{"compound": "Ag2Se", "space_group": "Cmcm, orthorhombic", "system": "lattice fixed to that of Ag2S", "lab value": "unstrained Ag2Se (P212121): hole mass = 0.54 m_e", "method": "OFR2", "orientationally averaged effective hole mass (harmonic average) [m₀]": 0.419}
{"compound": "VZn3", "space_group": "P63/mmc", "method": "r²SCAN", "density of states N(E) averaged over approximately EF ± 0.2 eV [states/eV per atom]": 0.815, "maximum site-projected spin moment [Bohr magnetons]": 2.041}